With r2SCAN+rVV10, we obtain for CdSeCl (P2/m) a mean Cd Bader volume of 19.8 Å^3, a mean Se Bader volume of 30.3 Å^3 and a mean Cl Bader volume of 31.1 Å^3.